Calculated properties

BaNiInO4 in No. 2 | r2SCAN+U (remark: the magnetic order is undecided) | net magnetic moment 0.14 μB/atom
CdMnGeO4(001) surface in No. 74 | r2SCAN+U+rVV10 | surface energy 1.18 J/m2
CaAlTa2O6 in Pmmm | r2SCANh | calculated least direct gap 0.97 eV | density 7.68 g/cm³ | energy above competing phases 101 meV/atom
barium platinate (BaPtO3) in No. 221 | r²SCAN | calculated band gap 0.00 eV
GeMoO4 in No. 9 | r²SCAN | volume 10.2 Å³/atom
Sr3Al8 in No. 139 | r²SCAN | volume 24.4 Å³/atom
ZnPtO2 in No. 131 | r²SCAN | calculated band gap 0.00 eV
iron(II) oxide (FeO) in No. 142 | r2SCAN+U | net magnetic moment 0.00 μB/atom
NaHgP in No. 194 | r²SCAN | density 6.12 g/cm³ | energy above competing phases 67 meV/atom | cohesive energy 1.93 eV/atom | states at Fermi level 0.02 per eV per atom
MoFeC in No. 43 | r²SCAN | shear modulus 104 GPa | Young's modulus 271 GPa
Ag4ZnS3 in No. 4 | r2SCAN+rVV10 | net magnetic moment 0.00 μB/atom
Nb5N2 in No. 20 | r²SCAN | formation energy -0.86 eV/atom